Computed values

## orthorhombic Mg$_6$ZnBi (space group Amm2, No. 38)
DFT (r2SCAN) results
bare conduction-electron plasma energy E$_p$: 5.54 eV
lowest unscreened intraband plasma energy over electric-field directions: 4.90 eV
lowest plasmon energy: 11.63 eV
localised surface plasmon Q factor (−ε$_1$/ε$_2$) for 633 nm light: 1.2
solar absorptance α$_s$ (opaque): 19 %
luminous transmittance of a 10 nm thick film: 15 %

## orthorhombic BaPd$_3$Al$_5$ (space group Cmcm, No. 63)
DFT (r2SCAN) results
bare conduction-electron plasma energy E$_p$: 4.27 eV
lowest unscreened intraband plasma energy over electric-field directions: 2.61 eV
lowest plasmon energy: 12.75 eV
localised surface plasmon Q factor (−ε$_1$/ε$_2$) for 633 nm light: 0.85
solar absorptance α$_s$ (opaque): 35 %
luminous transmittance of a 10 nm thick film: 43 %

## Mg2Au4Sn (space group C2/m)
DFT (r2SCAN) results
bare conduction-electron plasma energy E$_p$: 5.91 eV
lowest unscreened intraband plasma energy over electric-field directions: 5.40 eV
localised surface plasmon Q factor (−ε$_1$/ε$_2$) for 633 nm light: 1.1
solar absorptance α$_s$ (opaque): 21 %
luminous transmittance of a 10 nm thick film: 19 %
spectral width of the hyperbolic regime: 0.00 eV

## tetragonal MnAuAl$_2$ (space group P4/mmm, No. 123)
DFT (r2SCAN) results
bare conduction-electron plasma energy E$_p$: 4.66 eV
lowest unscreened intraband plasma energy over electric-field directions: 4.43 eV
lowest plasmon energy: 17.15 eV
localised surface plasmon Q factor (−ε$_1$/ε$_2$) for 633 nm light: 0.21
solar absorptance α$_s$ (opaque): 36 %
luminous transmittance of a 10 nm thick film: 20 %